We ran r2SCAN on Ag$_3$InC$_6$N$_6$ (space group P$\bar{3}$1m) (remark: without LO-TO splitting) and found that its highest zone-center phonon is 2256 cm-1.
When SnSr$_2$I$_6$ (space group R$\bar{3}$m) is calculated with r2SCAN+rVV10 (remark: without LO-TO splitting), the highest zone-center phonon is 163 cm-1.
We ran r2SCAN+rVV10 on Rb2PdI6 (space group I4/mmm) (remark: without LO-TO splitting) and found that its highest zone-center phonon is 209 cm-1.
We ran r2SCAN on MgSi2O5 (space group P2/c) (remark: without LO-TO splitting) and found that its highest zone-center phonon is 1210 cm-1.
When AlBe$_3$LiS$_5$ (space group P2$_1$) is calculated with r2SCAN (remark: without LO-TO splitting), the highest zone-center phonon is 608 cm-1.
We ran r2SCAN+rVV10 on LiO$_2$ (space group C2/m) (remark: without LO-TO splitting) and found that its highest zone-center phonon is 1173 cm-1.
When WBa$_3$O$_5$Cl$_2$ (space group Imm2) is calculated with r2SCAN+rVV10 (remark: without LO-TO splitting), the highest zone-center phonon is 791 cm-1.
We ran r2SCAN+rVV10 on K3OBr (space group Pm-3m) (remark: without LO-TO splitting) and found that its highest zone-center phonon is 270 cm-1.
We ran r2SCAN+rVV10 on Sm3(BO3)S3 (space group P-1) (remark: without LO-TO splitting) and found that its highest zone-center phonon is 1304 cm-1.
When Li$_5$NaSb$_2$ (space group P$\bar{4}$m2) is calculated with r2SCAN (remark: without LO-TO splitting), the highest zone-center phonon is 365 cm-1.
When SnCsIBr$_2$ (space group Pmc2$_1$) is calculated with r2SCAN+rVV10 (remark: without LO-TO splitting), the highest zone-center phonon is 157 cm-1.
When V$_2$AlCoO$_8$ (space group P2) is calculated with r2SCAN (remark: without LO-TO splitting), the highest zone-center phonon is 809 cm-1.